First-principles data

r²SCAN+rVV10 gives the band of the O-H stretch of OH bonded to Si (2 modes per cell) on amorphous SiO2 after drying (1.4 free OH/nm², with strained, exposed Si) (1.5 nm² cell) (remark: one small patch, and a learned potential made the glass) a mean bond distance of the stretching bonds of 0.959 Å and an interatomic force constant along the bond axis, from the Cartesian Hessian of 50.8 eV/Å².

DFT (PBEsol) predicts that the band of the Si-H stretch of SiH bonded to three Si (2 modes per cell) at the reacting site after the step SiH2Cl2(g) → SiH2Cl* + Cl* (at two bonded surface atoms (bare Si and bare Si)) on Si(110) with adsorbed H covering the rest of the surface (1.3 nm² cell) (remark: the product may have lower forms) has a mean bond distance of the stretching bonds of 1.506 Å.